DFT results

DFT (PBEsol) predicts that orthorhombic ZrGeO4 (Cmmm, #65) (remark: doubtful) has a directionally averaged hole effective mass (harmonic mean) of 1.697 m₀.
r2SCAN meta-GGA gives GeSn3O8 (P312) a cell volume per atom of 22.2 Å3/atom.